First-principles data

r2SCAN + SOC gives YCo2Si2 (I4/mmm) (remark: not checked against measurements) a product ρλ of resistivity and mean free path (constant mean free path, along a) of 18.4 ×10⁻¹⁶ Ω m², a product ρλ of resistivity and mean free path (constant mean free path, along c) of 10.9 ×10⁻¹⁶ Ω m² and a product ρλ of resistivity and mean free path (constant mean free path, averaged over directions) of 14.9 ×10⁻¹⁶ Ω m². HSE06 predicts that L12 ZrIr3 (remark: not checked against measurements) has a product ρλ of resistivity and mean free path (constant mean free path) of 9.41 ×10⁻¹⁶ Ω m². LAK predicts that orthorhombic ZrPtGe (Pnma, no. 62) (r2SCAN-relaxed structure, b < a < c) (remark: its Fermi surface is small, so slight doping could change this greatly) has a product ρλ of resistivity and mean free path (constant mean free path, along a) of 231 ×10⁻¹⁶ Ω m², a product ρλ of resistivity and mean free path (constant mean free path, along b) of 127 ×10⁻¹⁶ Ω m², a product ρλ of resistivity and mean free path (constant mean free path, along c) of 206 ×10⁻¹⁶ Ω m² and a product ρλ of resistivity and mean free path (constant mean free path, from the conductivity's mean over directions) of 176 ×10⁻¹⁶ Ω m². TASK predicts that hexagonal Al5W (P6322, no. 182) (remark: not checked against measurements) has a product ρλ of resistivity and mean free path (constant mean free path, along a) of 24.4 ×10⁻¹⁶ Ω m², a product ρλ of resistivity and mean free path (constant mean free path, along c) of 27.9 ×10⁻¹⁶ Ω m² and a product ρλ of resistivity and mean free path (constant mean free path, averaged over directions) of 25.4 ×10⁻¹⁶ Ω m². r2SCAN + SOC predicts that half-Heusler MgCuSn (remark: not checked against measurements) has a product ρλ of resistivity and mean free path (constant mean free path) of 10.9 ×10⁻¹⁶ Ω m². LAK predicts that hexagonal pentatitanium trisilicide (r2SCAN-relaxed structure) has a product ρλ of resistivity and mean free path (constant mean free path, along a) of 27.2 ×10⁻¹⁶ Ω m², a product ρλ of resistivity and mean free path (constant mean free path, along c) of 16.0 ×10⁻¹⁶ Ω m² and a product ρλ of resistivity and mean free path (constant mean free path, from the conductivity's mean over directions) of 22.1 ×10⁻¹⁶ Ω m². r2SCAN + SOC gives AuSn2 (Pbca) (r2SCAN structure, axes a < b < c) a product ρλ of resistivity and mean free path (constant mean free path, along a) of 26.1 ×10⁻¹⁶ Ω m², a product ρλ of resistivity and mean free path (constant mean free path, along b) of 27.7 ×10⁻¹⁶ Ω m², a product ρλ of resistivity and mean free path (constant mean free path, along c) of 39.2 ×10⁻¹⁶ Ω m² and a product ρλ of resistivity and mean free path (constant mean free path, from the conductivity's mean over directions) of 30.0 ×10⁻¹⁶ Ω m². r2SCAN + SOC gives ZrCo3B2 (P6/mmm) (remark: not checked against measurements; the phonons aren't converged; the lattice has imaginary phonons at 295 K in one or more functionals) a product ρλ of resistivity and mean free path (constant mean free path, along a) of 22.9 ×10⁻¹⁶ Ω m², a product ρλ of resistivity and mean free path (constant mean free path, along c) of 5.04 ×10⁻¹⁶ Ω m² and a product ρλ of resistivity and mean free path (constant mean free path, averaged over directions) of 10.5 ×10⁻¹⁶ Ω m². HSE06 predicts that hexagonal La2Ni2I (P-6m2, no. 187) (r2SCAN-relaxed structure) (remark: without dispersion, so weakly bound layers or chains may lie too far apart) has a product ρλ of resistivity and mean free path (constant mean free path, along a) of 18.1 ×10⁻¹⁶ Ω m², a product ρλ of resistivity and mean free path (constant mean free path, along c) of 96.3 ×10⁻¹⁶ Ω m² and a product ρλ of resistivity and mean free path (constant mean free path, from the conductivity's mean over directions) of 24.8 ×10⁻¹⁶ Ω m². r2SCAN + SOC predicts that cubic SrHg (Pm-3m, no. 221) (r2SCAN-relaxed structure) has a product ρλ of resistivity and mean free path (constant mean free path) of 16.6 ×10⁻¹⁶ Ω m². LAK predicts that Y2Ni12As7 (P-6) (r2SCAN structure) has a product ρλ of resistivity and mean free path (constant mean free path, along a) of 50.5 ×10⁻¹⁶ Ω m², a product ρλ of resistivity and mean free path (constant mean free path, along c) of 14.3 ×10⁻¹⁶ Ω m² and a product ρλ of resistivity and mean free path (constant mean free path, from the conductivity's mean over directions) of 27.4 ×10⁻¹⁶ Ω m². r2SCAN (VASP) predicts that AlB2-type magnesium diboride (P6/mmm, no. 191) (remark: not checked against measurements) has a product ρλ of resistivity and mean free path (constant mean free path, along a) of 8.63 ×10⁻¹⁶ Ω m², a product ρλ of resistivity and mean free path (constant mean free path, along c) of 11.0 ×10⁻¹⁶ Ω m² and a product ρλ of resistivity and mean free path (constant mean free path, averaged over directions) of 9.31 ×10⁻¹⁶ Ω m².